Calculated properties

We ran harmonic transition-state theory on rev-vdW-DF2 on splitting of CHC(C)NCCHN* into CHC(C)N* + CCHN* on the mixed cobalt/silicon-terminated CoSi$_{2}$(110) surface (remark: this method missed its lab check on barriers) and found that its log₁₀ of the forward rate constant k$_{f}$ (s⁻¹) at 200 °C is 5.1, its log₁₀ of the forward rate constant k$_{f}$ (s⁻¹) at 300 °C is 6.5, its log₁₀ of the forward rate constant k$_{f}$ (s⁻¹) at 400 °C is 7.5 and its log10 k$_{b}$ (s⁻¹ per site, unit coverages) at 300 °C is -2.8.